Computed values

clean (111) facet of Cu, reaction CoCp2 → Co(C5H5)* + C5H5* (CoCp2 = bis(cyclopentadienyl)cobalt), in-plane cell area 0.88 nm², pressure of the gas 10 Pa by transition-state theory on optB88-vdW//r2SCAN+rVV10 (remark: r2SCAN+rVV10 missed its lab check on sticking probabilities; a higher saddle may lie on the way; an unconfirmed saddle; crowded by its periodic images; the product can fall back, so it assumes a further step that takes 1 s; with estimated vibrations) -> log10(r_net / s⁻¹) per site at 150 °C, competing reactions neglected -7.3, log10(r_net / s⁻¹) per site at 250 °C, competing reactions neglected -5.8, log10(r_net / s⁻¹) per site at 350 °C, competing reactions neglected -5.3, log10(r_net / s⁻¹) per site at 450 °C, competing reactions neglected -6.4
amorphous Si3N4 with 4.3 NH2 and 4.3 NH per 100 Å² of surface, reaction [C2H3O2]* + Ru(EtCp)(NC4H4) → EtCp* + [C2H3O2]Ru(NC4H4) (Ru(EtCp)(NC4H4) = (ethylcyclopentadienyl)(pyrrolyl)ruthenium) at a full inhibitor layer of acetic acid (bound by AcOH + NH2* → C2H3O2* + NH3; 4.3 per nm²), less one molecule per cell,, in-plane cell area 1.16 nm², pressure of the gas 10 Pa by transition-state theory on rev-vdW-DF2//r2SCAN+rVV10 (remark: not checked against measurements; from a constrained structure, not a true saddle; its edge-sharing tetrahedra may be unusually reactive; one patch of a glass that a learned potential made; the final products' energy is unknown; the slab has a lower form; with estimated vibrations) -> log10(r_net / s⁻¹) per site at 150 °C, competing reactions neglected -53.7, log10(r_net / s⁻¹) per site at 250 °C, competing reactions neglected -43.8, log10(r_net / s⁻¹) per site at 350 °C, competing reactions neglected -37.0
clean (110) facet of W, reaction C2H3O2* + H2O → AcOH + OH* at a full inhibitor layer of acetic acid (bound by AcOH → C2H3O2* + ½ H2; 7.4 per nm²), in-plane cell area 1.48 nm², pressure of the gas 10 Pa by transition-state theory on rev-vdW-DF2//r2SCAN+rVV10 (remark: r2SCAN+rVV10 missed its lab check on layers' densities and losses; a higher saddle may lie on the way; an unconfirmed saddle; an upper limit; the loss may only thin the layer) -> log10(r_net / s⁻¹) per site at 150 °C, competing reactions neglected -26.2, log10(r_net / s⁻¹) per site at 250 °C, competing reactions neglected -21.2, log10(r_net / s⁻¹) per site at 350 °C, competing reactions neglected -17.8, log10(r_net / s⁻¹) per site at 450 °C, competing reactions neglected -15.3
clean (0001) facet of Ru, reaction Ru(dmbd)(CO)3 → C9H9O3Ru* + H* (by C-H scission; Ru(dmbd)(CO)3 = tricarbonyl(2,3-dimethylbutadiene)ruthenium) at a full inhibitor layer of acetylacetone (enol) (bound by Hacac → C5H7O2* + ½ H2; 2.5 per nm²), in-plane cell area 1.57 nm², pressure of the gas 10 Pa by transition-state theory on r2SCAN+rVV10 (remark: not checked against measurements; a product has no bond to the surface, and might desorb; an unconfirmed saddle; assumes that the H is carried off; its electronic state is in doubt; with estimated vibrations) -> log10(r_net / s⁻¹) per site at 150 °C, competing reactions neglected -14.9, log10(r_net / s⁻¹) per site at 250 °C, competing reactions neglected -12.6, log10(r_net / s⁻¹) per site at 350 °C, competing reactions neglected -11.0
amorphous Al2O3 with 7.2×10¹⁴ OH/cm², reaction CH3S* + H2 → MeSH + H* at a full inhibitor layer of methanethiol (bound by MeSH + OH* → CH3S* + H2O; 4.5 per nm²), in-plane cell area 1.11 nm², pressure of the gas 10 Pa by transition-state theory on optB88-vdW//r2SCAN+rVV10 (remark: r2SCAN+rVV10 missed its lab check on layers' densities and losses; one patch of a glass that a learned potential made; the slab has a lower form) -> log10(r_net / s⁻¹) per site at 150 °C, competing reactions neglected -15.6, log10(r_net / s⁻¹) per site at 250 °C, competing reactions neglected -12.1, log10(r_net / s⁻¹) per site at 350 °C, competing reactions neglected -9.8, log10(r_net / s⁻¹) per site at 450 °C, competing reactions neglected -8.1
amorphous SiO2 with 4.1×10¹⁴ OH/cm², reaction O-H* + HfCp(NMe2)3 → O-Hf(C5H5)(NMe2)2* + HNMe2 (HfCp(NMe2)3 = (cyclopentadienyl)tris(dimethylamido)hafnium) at a full inhibitor layer of pivalic acid (bound by tBuCOOH + OH* → C5H9O2* + H2O; 2.8 per nm²), less one molecule per cell,, in-plane cell area 1.45 nm², pressure of the gas 10 Pa by transition-state theory on HSE06-D3(BJ)//r2SCAN+rVV10 (remark: not checked against measurements; an unconfirmed saddle; one patch of a glass that a learned potential made; the separated products may be too high; the slab has a lower form; with estimated vibrations) -> log10(r_net / s⁻¹) per site at 150 °C, competing reactions neglected -4.0, log10(r_net / s⁻¹) per site at 250 °C, competing reactions neglected -4.2, log10(r_net / s⁻¹) per site at 350 °C, competing reactions neglected -4.2
bare Pt(111), reaction MoCl5 → MoCl4* + Cl* at a full inhibitor layer of bis(dimethylamino)dimethylsilane (bound by SiMe2(NMe2)2 → SiC6H17N2* + ½ H2; 1.2 per nm²), less one molecule per cell,, 1.67 nm² cell, gas at 10 Pa by transition-state theory on rev-vdW-DF2//r2SCAN+rVV10 (remark: not checked against measurements; its electronic state is in doubt; the product can fall back, so it assumes a further step that takes 1 s; with estimated vibrations) -> log10(r_net / s⁻¹) per site at 250 °C, competing reactions neglected -0.9, log10(r_net / s⁻¹) per site at 400 °C, competing reactions neglected -0.5, log10(r_net / s⁻¹) per site at 550 °C, competing reactions neglected -0.3
pristine TiN(100), reaction [C5H7O2]* + HfCl4 → Cl* + [C5H7O2]HfCl3* at a full inhibitor layer of acetylacetone (enol) (bound by Hacac → C5H7O2* + ½ H2; 3.4 per nm²), in-plane cell area 1.78 nm², pressure of the gas 10 Pa by transition-state theory on optB88-vdW//r2SCAN+rVV10 (remark: not checked against measurements; an unconfirmed saddle; other bonds change too; the product can fall back, so it assumes a further step that takes 1 s; with estimated vibrations) -> log10(r_net / s⁻¹) per site at 150 °C, competing reactions neglected -14.0, log10(r_net / s⁻¹) per site at 250 °C, competing reactions neglected -13.9, log10(r_net / s⁻¹) per site at 350 °C, competing reactions neglected -13.7